According to transition-state theory on r²SCAN+rVV10, bis(2,4-dimethylpentadienyl)ruthenium adsorbed on amorphous SiO2 film surface with an areal OH density of 4.1/nm² (1.45 nm² slab cell, gas phase at 10 Pa) (remark: not checked against measurements; one patch of a glass that a learned potential made; the slab has a lower form) has a log10 of the equilibrium fractional coverage by the intact molecule, ignoring reactions (250 °C) of -2.8. At the transition-state theory on ωB97M-V//r²SCAN+rVV10 level, dichlorodimethylsilane adsorbed on amorphous Si3N4 with surface densities of 4.3 NH2 and 4.3 NH per nm² (1.16 nm² slab cell, gas phase at 10 Pa) (remark: not checked against measurements; one patch of a glass that a learned potential made; the slab has a lower form) shows a log10 of the equilibrium fractional coverage by the intact molecule, ignoring reactions (250 °C) of -7.6. At the transition-state theory on r²SCAN+rVV10 level, MoCl5 adsorbed on a full inhibitor layer of diethyl disulfide (bound by Et2S2 → 2 C2H5S*; 2.7 per nm²) on clean (110) facet of W (1.48 nm² slab cell, gas phase at 10 Pa) (remark: not checked against measurements; the inhibitors move aside, over an unknown barrier; with estimated vibrations) shows a log10 of the equilibrium fractional coverage by the intact molecule, ignoring reactions (400 °C) of 0.0. According to transition-state theory on r²SCAN+rVV10, bis(cyclopentadienyl)dihydridomolybdenum adsorbed on a full inhibitor layer of aniline (bound by aniline + OH* → C6H6N* + H2O; 4.5 per nm²), less one molecule per cell, on amorphous Al2O3 film surface with an areal OH density of 7.2/nm² (1.11 nm² slab cell, gas phase at 10 Pa) (remark: not checked against measurements; one patch of a glass that a learned potential made; the slab has a lower form; with estimated vibrations) has a log10 of the equilibrium fractional coverage by the intact molecule, ignoring reactions (250 °C) of -7.4. At the transition-state theory on r²SCAN+rVV10 level, H2O adsorbed on a full inhibitor layer of (dimethylamino)trimethylsilane (bound by SiMe3(NMe2) → SiC5H14N* + ½ H2; 1.9 per nm²) on clean (0001) facet of Ru (1.57 nm² slab cell, gas phase at 10 Pa) (remark: this method missed its lab check on layers' densities and losses) shows a log10 of the equilibrium fractional coverage by the intact molecule, ignoring reactions (250 °C) of -6.6.